Simulation summary

Calculations on Sb on the Si sublattice at the Σ5 (210)[001] symmetric tilt GB of NiSi2 with the fluorite structure (substitutional at the most open Si site, one solute per 1.30 nm²) with DFT-r2SCAN (remark: not checked against measurements) yield an energy of the segregated solute minus that of the solute on a substitutional site in bulk NiSi2 of -1.00 eV.